Calculated properties

Q: What does r²SCAN give for Zr replacing Nb (site 4 of 4) in Ta2Nb4AsP5 (Imm2, #44) (12.5% Zr substitution) (remark: doubtful)?
A: The net magnetic moment of the simulation cell (spin only) is 0.001 Bohr magnetons and the maximum spin magnetic moment on a single atom is 0.000 Bohr magnetons.

Task: estimate the mBJ result for a neutral Ge vacancy defect (site 1 of 5) in Ge5Si9 (P1, #1) (28-atom host supercell) (remark: doubtful: the moment doesn't fit the electron count, so bands are partly filled on this k-mesh).
Answer: net magnetic moment of the simulation cell (spin only) 0.667 Bohr magnetons and maximum spin magnetic moment on a single atom 0.139 Bohr magnetons

Task: estimate the PBEsol result for La replacing Hf in tetragonal hafnium dioxide (+0.75% (001) epitaxial strain, dopant fraction 1/8).
Answer: net magnetic moment of the simulation cell (spin only) 0.997 Bohr magnetons and maximum spin magnetic moment on a single atom 0.071 Bohr magnetons

Q: What does PBEsol give for a neutral P vacancy defect (next to 4 Al) in InAlP2 (P-4m2, #115) (32-atom host supercell) (remark: doubtful)?
A: The net magnetic moment of the simulation cell (spin only) is 0.999 Bohr magnetons.

Q: What does r²SCAN give for a neutral Mg vacancy in MgZnO2 (C2/m) (48-atom cell) (remark: doubtful)?
A: The net magnetic moment of the simulation cell (spin only) is 2 Bohr magnetons.

Task: estimate the LDA result for Te replacing I in antimony selenoiodide (Pnma, #62) (12.5% Te substitution).
Answer: net magnetic moment of the simulation cell (spin only) 0.974 Bohr magnetons and maximum spin magnetic moment on a single atom 0.579 Bohr magnetons

Task: estimate the PBEsol result for neutral H at an interstitial site in potassium chromite (C2/m, #12) (32-atom host supercell).
Answer: net magnetic moment of the simulation cell (spin only) 1 Bohr magnetons and maximum spin magnetic moment on a single atom 3.617 Bohr magnetons

Task: estimate the rSCAN result for Ni replacing Li in rock salt lithium hydride (12.5% Ni substitution).
Answer: net magnetic moment of the simulation cell (spin only) 0.999 Bohr magnetons and maximum spin magnetic moment on a single atom 0.725 Bohr magnetons

Q: What does PBEsol give for Ge substituting for Sb in hexagonal Na3Sb (P63/mmc) (1 in 6)?
A: The net magnetic moment of the simulation cell (spin only) is 1 Bohr magnetons and the maximum spin magnetic moment on a single atom is 0.211 Bohr magnetons.

Task: estimate the PBE result for Li replacing Ni (4-fold site) in nickel gallate (R3m, #160) (1 out of 4).
Answer: net magnetic moment of the simulation cell (spin only) 1 Bohr magnetons and maximum spin magnetic moment on a single atom 1.600 Bohr magnetons

Q: What does PBE+rVV10L give for Cl substituting for Te (site 2 of 4) in InGa3Te4 (P3m1) (6.25% Cl) (remark: doubtful: the moment doesn't fit the electron count, so bands are partly filled on this k-mesh)?
A: The net magnetic moment of the simulation cell (spin only) is 0.696 Bohr magnetons and the maximum spin magnetic moment on a single atom is 0.057 Bohr magnetons.

Q: What does PW91 give for a neutral Ge vacancy defect in stannite CZGS (32-atom host supercell)?
A: The net magnetic moment of the simulation cell (spin only) is 0.006 Bohr magnetons and the maximum spin magnetic moment on a single atom is 0.000 Bohr magnetons.

Q: What does PBE give for Br replacing Te in Li2GaAlTe4 (I-4, #82) (25% Br substitution)?
A: The net magnetic moment of the simulation cell (spin only) is 0.973 Bohr magnetons and the maximum spin magnetic moment on a single atom is 0.194 Bohr magnetons.

Task: estimate the HSEsol result for P replacing S (next to 1 Ca and 3 Cd) in CdHgCa2S4 (P3m1, #156) (25% P substitution) (remark: doubtful).
Answer: net magnetic moment of the simulation cell (spin only) 0.000 Bohr magnetons and maximum spin magnetic moment on a single atom 0.000 Bohr magnetons

Q: What does PBEsol give for Pb substituting for In in a sheet of InTe (5.56% Pb) (remark: doubtful)?
A: The net magnetic moment of the simulation cell (spin only) is 0.500 Bohr magnetons and the maximum spin magnetic moment on a single atom is 0.044 Bohr magnetons.

Q: What does PBEsol give for a neutral O vacancy defect (next to 1 Mo) in WMoO6 (P4mm, #99) (32-atom host supercell) (remark: doubtful)?
A: The net magnetic moment of the simulation cell (spin only) is 0.444 Bohr magnetons and the maximum spin magnetic moment on a single atom is 0.086 Bohr magnetons.

Q: What does PBEsol give for a neutral O vacancy in rutile TiO2 (P42/mnm) (24-atom cell) (remark: doubtful: the moment doesn't fit the electron count, so bands are partly filled on this k-mesh)?
A: The net magnetic moment of the simulation cell (spin only) is 0.794 Bohr magnetons and the maximum spin magnetic moment on a single atom is 0.152 Bohr magnetons.

Task: estimate the PBE result for W replacing Nb in Li2TaNbO6 (R3, #146) (1 out of 4) (remark: doubtful).
Answer: net magnetic moment of the simulation cell (spin only) 0.333 Bohr magnetons and maximum spin magnetic moment on a single atom 0.209 Bohr magnetons

Q: What does PBE give for Hf replacing vanadium in TiVO3 (R-3, #148) (1 out of 8)?
A: The net magnetic moment of the simulation cell (spin only) is 1 Bohr magnetons and the maximum spin magnetic moment on a single atom is 1.928 Bohr magnetons.

Task: estimate the MS2 result for Ag substituting for Mg (site 1 of 2) in Mg2CdSnO4 (Pm) (1 in 8) (remark: doubtful).
Answer: net magnetic moment of the simulation cell (spin only) 0.479 Bohr magnetons and maximum spin magnetic moment on a single atom 0.062 Bohr magnetons

Q: What does PW91 give for La replacing Ca in cotunnite-type calcium hydride (Pnma, #62) (1 out of 8) (remark: doubtful: the moment doesn't fit the electron count, so bands are partly filled on this k-mesh)?
A: The net magnetic moment of the simulation cell (spin only) is 0.553 Bohr magnetons and the maximum spin magnetic moment on a single atom is 0.092 Bohr magnetons.

Task: estimate the PBEsol result for a neutral O vacancy defect (site 5 of 5) in K2TaNbO6 (Pm, #6) (30-atom host supercell) (remark: doubtful).
Answer: net magnetic moment of the simulation cell (spin only) 0.166 Bohr magnetons and maximum spin magnetic moment on a single atom 0.031 Bohr magnetons

Q: What does PBE give for a neutral Zn-on-Si antisite in Zn2SiO4 (I-42d) (28-atom cell)?
A: The net magnetic moment of the simulation cell (spin only) is 2 Bohr magnetons and the maximum spin magnetic moment on a single atom is 0.283 Bohr magnetons.

Task: estimate the PBEsol result for N substituting for O (3-fold site) in ZrO2 (Pca21) (1 in 16).
Answer: net magnetic moment of the simulation cell (spin only) 1 Bohr magnetons